{"compound": "a-In-Zn-O (cation ratio In:Zn = 1:2)", "system": "Zn atom (bonded to 3 O and 1 H; to 4 O without the defect; 1.67 Å from the defect) at an O vacancy holding one H (charge -1; as H on metal; the missing O was bonded to 4 Zn; nearest metals Zn at 1.7 Å, Zn at 1.8 Å, Zn at 2.3 Å, Zn at 3.2 Å and Zn at 3.4 Å)", "method": "r²SCAN", "remark": "such values missed their lab check; a learned potential made the glass; it may ionize in a larger cell; metals trap two of the electrons, and in HSE06 such forms are almost never as stable as charge +1; includes a lasting rearrangement of the glass; the sign means little, as η is near 1", "quadrupole coupling C_Q of ⁶⁷Zn [MHz]": 12.2, "field-gradient asymmetry η": 0.95}
{"compound": "a-Ga-Zn-O (cation ratio Ga:Zn = 1:5)", "system": "Zn atom (bonded to 4 O; 3.98 Å from the defect) at an O vacancy (charge +2; the missing O was bonded to 1 Ga and 2 Zn; nearest metals Zn at 2.2 Å, Zn at 2.3 Å, Ga at 2.7 Å, Ga at 3.1 Å and Zn at 3.3 Å)", "method": "LAK on r2SCAN geometries", "remark": "such values missed their lab check; a learned potential made the glass; includes a lasting rearrangement of the glass", "quadrupole coupling C_Q of ⁶⁷Zn [MHz]": 27.3}